Simulation summary

1. HfSSe (P3m1): PET-OMat-S+D3(BJ) (machine-learned potential) volume 22.9 Å³/atom
2. Eu3AlSb3 (Cmce): PBE+U largest spin moment on one atom 6.740 μB
3. Li$_8$SnO$_6$ (octalithium stannate) (P6$_3$cm): HSE06 calculated band gap 4.25 eV
4. Sc2TiSiO7 (Cm), -3.6% biaxial strain in the (001) plane: PBE volume 12.2 Å³/atom